Computed values

When V2IrAl in F-43m is calculated with r²SCAN, the abs. cross section per particle volume (small sphere in water, 400–700 nm) is 6.9 μm²/μm³ and the abs. cross section per particle volume (small sphere in water, 700–1350 nm) is 2.8 μm²/μm³.
We ran r2SCAN+U on CoTi(PO$_4$)$_2$ in No. 1 and found that its saturation magnetisation μ_0M_s is 0.080 T.
We ran r²SCAN on Sc$_5$NbZn$_4$ in No. 123 and found that its rigidity modulus is 49.5 GPa, its E is 125 GPa, its Poisson ratio (ν) is 0.26, its crystal density is 5.09 g/cc, its bulk modulus is 86.9 GPa and its elastic anisotropy index Aᵁ is 1.3.
We ran r²SCAN on Ti$_3$Fe$_2$Ga in No. 123 and found that its electronic density of states at the Fermi level N(E$_F$) is 0.42 per eV per atom.
When Na$_3$Ni$_2$FeO$_6$ in No. 12 is calculated with r2SCAN+U, the atomic volume is 10.1 Å3/atom.
When CsH$_2$PO$_2$ in No. 62 is calculated with r²SCAN, the effective mass of holes in the a direction is 3.4 mₑ, the m$_h$* along b is 11 mₑ and the hole mass parallel to the c-axis is 23 mₑ.
When Ba4MgPu3O12 in C2/m is calculated with r2SCAN+U, the total spin magnetic moment with spin-orbit coupling is 3.84 μB per formula unit.
We ran r²SCAN on Y$_3$MgPd$_4$ in No. 123 and found that its ω$_p$ is 5.17 eV, its Fermi-surface rms average of v$_F$ is 6.49 ×10⁵ m/s, its product of electrical resistivity ρ and carrier mean free path λ is 12.3 ×10⁻¹⁶ Ω m², its lowest plasma frequency ω$_p$ is 5.03 eV, its highest plasma frequency ω$_p$ in any direction is 5.43 eV and its ρ$_{0λ}$ along the best axis is 11.0 ×10⁻¹⁶ Ω m².
When SrMnPF in No. 129 is calculated with HSE06, the calculated E$_g$^dir is 1.99 eV.
We ran r²SCAN on Ta$_2$Pd$_3$Pt$_2$ in No. 12 and found that its atomic volume is 15.5 Å3/atom.
When Y4GeAsSe2 in P2/m is calculated with r²SCAN, the second-order elastic constant C$_{44}$ is 63.8 GPa, the second-order elastic constant C$_{55}$ is 63.5 GPa, the second-order elastic constant C$_{66}$ is 52.8 GPa, the second-order elastic constant C$_{15}$ is -17.0 GPa, the second-order elastic constant C$_{25}$ is 16.9 GPa and the second-order elastic constant C$_{35}$ is 0.0 GPa.
When Cs$_6$Po$_2$O in No. 164 is calculated with r2SCAN+rVV10, the average Bader volume per Cs atom is 39.3 Å³, the average Bader volume per Po atom is 65.1 Å³ and the average Bader volume per O atom is 19.0 Å³.
We ran r2SCAN+rVV10 on SnTe2Se6 in C2/m and found that its pressure derivative of the band gap is -61.8 meV/GPa, its calculated derivative of the band gap with respect to ln V is 1.59 eV, its calculated rate of change of the minimum vertical gap with the natural logarithm of volume is 1.22 eV and its bulk modulus is 25.7 GPa.
We ran r2SCAN+rVV10 on La$_3$AuO in No. 62 and found that its average Bader volume per La atom is 25.5 Å³, its average Bader volume per Au atom is 35.3 Å³ and its average Bader volume per O atom is 13.6 Å³.
We ran r2SCAN+rVV10 shifted to the HSE06 gap on Cs$_2$SiTe$_2$S in No. 12 and found that its refractive index in the long-wavelength limit is 2.08, its optical dielectric constant is 4.34, its refractive index at a wavelength of 589 nm is 2.20, its birefringence in the long-wavelength limit is 0.234, its birefringence at 589 nm is 0.321 and its Abbe coefficient is 12.
We ran r²SCAN on ZrPt$_4$ in No. 74 and found that its enthalpy of formation is -0.86 eV/atom.